Calculated properties

formula  space group  case  theory  result
tetragonal Cr5B2Si  I4/mcm  fixed V5B2Si cell  DFT-r2SCAN  average nearest-neighbour interatomic distance 2.172 angstrom; average distance from the Cr site to its first coordination shell 2.372 angstrom
cubic strontium titanate (SrTiO3)  Pm-3m  fixed SrHfO3 cell  DFT-PBE  average nearest-neighbour interatomic distance 2.241 angstrom; ⟨d⟩ from the Ti site to its 6 NNs 2.069 angstrom
trigonal VSn2S3Se3  P3m1  under uniaxial strain of -3.6% in the [1-100] direction, other dimensions fixed  PBE+D3(BJ)  average nearest-neighbour interatomic distance 2.533 angstrom; smallest first-neighbour distance of sulfur 2.527 angstrom; distance from S to its farthest first-shell neighbor 2.564 angstrom
WSeTe  -  sheet, +2.25% uniaxial strain along a shortest lattice vector  DFT-PBEsol  average nearest-neighbour interatomic distance 2.589 angstrom; thickness d from the bottommost to the topmost atom 3.466 angstrom; smallest first-neighbour distance of selenium 2.534 angstrom; distance from Se to its farthest first-shell neighbor 2.550 angstrom; resulting in-plane strain in the transverse direction -0.383 %
hexagonal KMoAsCl2  P-6m2  fixed KTiAsCl2 cell  DFT-PBE  average nearest-neighbour interatomic distance 2.617 angstrom; ⟨d⟩ from the Mo site to its 5 NNs 2.504 angstrom
orthorhombic ordered Si0.1Ge0.9  Imm2  -1.5% biaxial strain in (100), no Poisson relaxation  DFT-PBEsol  average nearest-neighbour interatomic distance 2.412 angstrom; smallest first-neighbour distance of silicon 2.380 angstrom; distance from Si to its farthest first-shell neighbor 2.405 angstrom
Al4Zr2C5  R-3m  +1.5% biaxial strain in the (0001) plane, other dimensions held  DFT-r2SCAN  average nearest-neighbour interatomic distance 2.108 angstrom; smallest first-neighbour distance of aluminum 1.942 angstrom; distance from Al to its farthest first-shell neighbor 2.156 angstrom
rhombohedral ordered In0.2Ga0.8As  R3m  fixed InGa4Sb5 cell  DFT-PBE  average nearest-neighbour interatomic distance 2.691 angstrom; ⟨d⟩ from the As site to its 4 NNs 2.730 angstrom